Simulation summary

Compound  Space group  System  Method  Remark  Result
LiC  Immm  (100) in-plane biaxial strain of -2.25%, no out-of-plane cell relaxation  PBE  -  hole mass (harmonic mean over directions) 1.774 m_e; energy relative to the unstrained cell 5.821 meV/atom; mean in-plane stress, positive in tension -3.451 GPa
Ba2InTaO6  P4/mmm  -  PBEsol  doubtful  hole mass (harmonic mean over directions) 0.617 m_e
ordered Cs0.5Rb0.5PbCl3  P4/mmm  -  PBEsol  -  hole mass (harmonic mean over directions) 0.179 m_e
tin monoxide  -  freestanding sheet  r2SCAN  doubtful  hole mass (harmonic mean over directions) 1.116 m_e